{"compound": "AlN", "system": "Ca-on-Al substitution adjacent to a Si-on-Al substitution, charge +1, spin 1/2, about C1 symmetry, nucleus: Al with 4 N at 1.86 to 1.90 Å, 1.9 Å from the atom with the most spin, the lower in isotropic coupling's size of 2 such", "method": "PBEsol on HSE06 geometries", "quadrupole coupling constant C_Q(²⁷Al) [MHz]": 5.12, "∫(ρ↑ − ρ↓) dV over the atom's Voronoi cell [electrons]": -0.001}